Calculated properties

DFT-r2SCAN run on Ba₄RhO [Cmcm] finished: 450 nm reflectance = 42 %, 550 nm reflectance = 41 %, 633 nm reflectance = 37 %, 650 nm reflectance = 38 %
DFT-r2SCAN run on AcPt2Si2 [P4/nmm] finished: 450 nm reflectance = 33 %, 550 nm reflectance = 46 %, 633 nm reflectance = 51 %, 650 nm reflectance = 52 %
DFT-r2SCAN run on Pd₅ZnIn₄ [P4/mmm] finished: 450 nm reflectance = 40 %, 550 nm reflectance = 41 %, 633 nm reflectance = 66 %, 650 nm reflectance = 72 %
DFT-r2SCAN run on Ti₃TaGa₂N₂ [P3m1] finished: 450 nm reflectance = 54 %, 550 nm reflectance = 54 %, 633 nm reflectance = 51 %, 650 nm reflectance = 51 %
r2SCAN+rVV10 run on BaAu₃Sb [Cmcm] finished: 450 nm reflectance = 50 %, 550 nm reflectance = 56 %, 633 nm reflectance = 53 %, 650 nm reflectance = 54 %
DFT-r2SCAN run on Ba₂Sn₃Ge₂ [C2/m] finished: 450 nm reflectance = 51 %, 550 nm reflectance = 48 %, 633 nm reflectance = 49 %, 650 nm reflectance = 48 %
DFT-r2SCAN run on ZrTiSnC [P6₃mc] finished: 450 nm reflectance = 49 %, 550 nm reflectance = 47 %, 633 nm reflectance = 48 %, 650 nm reflectance = 48 %
DFT-r2SCAN run on LaMgIn2 [Cmcm] finished: 450 nm reflectance = 60 %, 550 nm reflectance = 57 %, 633 nm reflectance = 57 %, 650 nm reflectance = 57 %